Calculated properties

- neutral Cd atom interacting with a neutral Os atom in vacuum, lowest state identified, spin-unrestricted SCF: scalar-relativistic r2SCAN Nα − Nβ at R = 1.1 Å 2, Nα − Nβ at R = 1.2 Å 2, Nα − Nβ at R = 1.3 Å 2, Nα − Nβ at R = 1.4 Å 2, Nα − Nβ at R = 1.6 Å 2, Nα − Nβ at R = 1.8 Å 2
- neutral Be atom interacting with a neutral Y atom in vacuum, lowest state identified, spin-unrestricted SCF: scalar-relativistic Hartree-Fock (remark: unlike r2SCAN's) Nα − Nβ at R = 0.3 Å 5, Nα − Nβ at R = 1.6 Å 3, Nα − Nβ at R = 1.8 Å 5, Nα − Nβ at R = 2 Å 1, Nα − Nβ at R = 2.2 Å 1, Nα − Nβ at R = 2.4 Å 1
- neutral S atom interacting with a neutral Co atom in vacuum, lowest state identified, spin-unrestricted SCF: scalar-relativistic MP2 (remark: unlike r2SCAN's) Nα − Nβ at R = 1.3 Å 1, Nα − Nβ at R = 1.4 Å 1, Nα − Nβ at R = 1.5 Å 1, Nα − Nβ at R = 1.6 Å 1
- neutral Ne atom interacting with a neutral Zn atom in vacuum, lowest state identified, spin-unrestricted SCF: scalar-relativistic r2SCAN Nα − Nβ at R = 0.15 Å 2, Nα − Nβ at R = 0.2 Å 2, Nα − Nβ at R = 0.25 Å 2, Nα − Nβ at R = 0.3 Å 0.00, Nα − Nβ at R = 0.35 Å 0.00, Nα − Nβ at R = 0.4 Å 0.00
- an isolated pair of neutral Fe and Sb atoms, lowest electronic state found, spin-unrestricted: scalar-relativistic PBE0 (remark: unlike r2SCAN's) Nα − Nβ at R = 0.6 Å 1, Nα − Nβ at R = 1 Å 1, Nα − Nβ at R = 1.2 Å 3, Nα − Nβ at R = 1.3 Å 5, Nα − Nβ at R = 1.4 Å 5
- an isolated pair of neutral K and Mn atoms, lowest electronic state found, spin-unrestricted: scalar-relativistic LDA (remark: unlike r2SCAN's) Nα − Nβ at R = 1.2 Å 2, Nα − Nβ at R = 1.3 Å 2, Nα − Nβ at R = 1.4 Å 2, Nα − Nβ at R = 1.6 Å 2, Nα − Nβ at R = 3.25 Å 4
- neutral Sc atom interacting with a neutral Ag atom in vacuum, lowest state identified, spin-unrestricted SCF: scalar-relativistic Hartree-Fock (remark: unlike r2SCAN's) Nα − Nβ at R = 0.45 Å 2, Nα − Nβ at R = 0.5 Å 4, Nα − Nβ at R = 0.6 Å 4
- neutral P atom interacting with a neutral Sc atom in vacuum, lowest state identified, spin-unrestricted SCF: scalar-relativistic PBE0 (remark: unlike r2SCAN's) Nα − Nβ at R = 0.3 Å 4, Nα − Nβ at R = 1.2 Å 0.00, Nα − Nβ at R = 1.3 Å 0.00, Nα − Nβ at R = 1.6 Å 2
- neutral Ti atom interacting with a neutral Hg atom in vacuum, lowest state identified, spin-unrestricted SCF: scalar-relativistic MP2 (remark: unlike r2SCAN's) Nα − Nβ at R = 2.6 Å 2
- neutral Se atom interacting with a neutral Sr atom in vacuum, lowest state identified, spin-unrestricted SCF: scalar-relativistic r2SCAN Nα − Nβ at R = 0.8 Å 2, Nα − Nβ at R = 0.9 Å 2, Nα − Nβ at R = 1 Å 2, Nα − Nβ at R = 1.1 Å 2, Nα − Nβ at R = 1.2 Å 2, Nα − Nβ at R = 1.3 Å 2
- an isolated pair of neutral Ni and I atoms, lowest electronic state found, spin-unrestricted: scalar-relativistic r2SCAN Nα − Nβ at R = 1.4 Å 1, Nα − Nβ at R = 1.5 Å 1, Nα − Nβ at R = 1.6 Å 1, Nα − Nβ at R = 1.8 Å 1, Nα − Nβ at R = 2 Å 1, Nα − Nβ at R = 2.2 Å 1
- neutral S atom interacting with a neutral Mo atom in vacuum, lowest state identified, spin-unrestricted SCF: scalar-relativistic CCSD(T) (remark: less sure, as one determinant describes the pair poorly; unlike r2SCAN's) Nα − Nβ at R = 1.8 Å 2
- an isolated pair of neutral Mg and Ir atoms, lowest electronic state found, spin-unrestricted: scalar-relativistic LDA (remark: unlike r2SCAN's) Nα − Nβ at R = 2.2 Å 1
- an isolated pair of neutral Sc and Tc atoms, lowest electronic state found, spin-unrestricted: scalar-relativistic MP2 (remark: less sure, as one determinant describes the pair poorly; unlike r2SCAN's) Nα − Nβ at R = 1.8 Å 0.00
- neutral N atom interacting with a neutral O atom in vacuum, lowest state identified, spin-unrestricted SCF: scalar-relativistic r2SCAN Nα − Nβ at R = 0.05 Å 1, Nα − Nβ at R = 0.07 Å 1, Nα − Nβ at R = 0.1 Å 1, Nα − Nβ at R = 0.125 Å 1, Nα − Nβ at R = 0.15 Å 3, Nα − Nβ at R = 0.2 Å 3
- an isolated pair of neutral B and Sc atoms, lowest electronic state found, spin-unrestricted: scalar-relativistic Hartree-Fock (remark: unlike r2SCAN's) Nα − Nβ at R = 0.15 Å 0.00, Nα − Nβ at R = 0.2 Å 0.00, Nα − Nβ at R = 1.4 Å 4, Nα − Nβ at R = 1.5 Å 4, Nα − Nβ at R = 1.6 Å 4